Calculated properties

monoclinic Au2 La6 S1 [P21/c, monoclinic] by r²SCAN → D(EF) with spin-orbit interaction 0.95 per eV per atom
monoclinic Al1 Ni4 Si1 [C2/m, monoclinic] by r²SCAN → aluminum electric field gradient (Vzz) 0.63 ×10²¹ V/m², ηQ(Al) 0.06, magnitude of e²qQ/h at the Al site 2.25 MHz, highest NQR transition frequency for Al 0.674 MHz, silicon electric field gradient (Vzz) -1.22 ×10²¹ V/m², ηQ(Si) 0.80